* elementary step RuO3* → RuO2* + O* on C-covered Ru(0001) with 3.9 preadsorbed C atoms per nm², surface cell area 1.02 nm²: harmonic transition-state theory on RPBE//rev-vdW-DF2 (remark: the search may have missed a lower arrangement of the layer; any barrier to entering the layer is left out) log₁₀ of the reaction probability per gas-surface collision at 300 °C, without blocking by the layer 0.0
* the reaction CH3OH* → CH3O* + H* on Mo(110) precovered with 7.1 F per nm², 1.12 nm² cell: harmonic transition-state theory on rev-vdW-DF2 (remark: this method missed its lab check on clean surfaces' barriers; the barrier may be too high, as the path starts above the reactants' lowest state; the layer rearranges into a higher form than its reference, and a lower one may exist; any barrier to entering the layer is left out) log₁₀ of the reaction probability per gas-surface collision at 300 °C, without blocking by the layer -0.3
* surface reaction HCOOH(ads) → HCO(ads) + OH(ads) on CO-covered Rh(111) (6.0 CO per nm²), surface cell area 1.01 nm²: harmonic transition-state theory on r2SCAN+rVV10//rev-vdW-DF2 (remark: the same calculation in rev-vdW-DF2 missed its lab check on clean surfaces' barriers; the barrier may be too high, as the path starts above the reactants' lowest state; any barrier to entering the layer is left out; the slab's lower magnetic state isn't used) log₁₀ of the reaction probability per gas-surface collision at 300 °C, without blocking by the layer -0.3
* reaction Cu(acac)2* → Cu(CH3C(O)CHC(CH2)O)(acac)* + H* on Al-terminated θ-CuAl2(001) precovered with 5.5 C2H5 per nm², 1.83 nm² cell, acac: acetylacetonate: harmonic transition-state theory on optB88-vdW//rev-vdW-DF2 (remark: the same calculation in rev-vdW-DF2 missed its lab check on clean surfaces' barriers; the surface itself rearranges; the layer rearranges into a higher form than its reference, and a lower one may exist; may be too fast, as any rise to the separated fragments isn't counted) log₁₀ of the reaction probability per gas-surface collision at 300 °C, without blocking by the layer -8.6